DFT results

C11b molybdenum digermanide by r²SCAN → resistivity at 300 K 27.0 μΩ cm [experiment: MoGe2 (phase not stated): resistivity = 153 μΩ cm]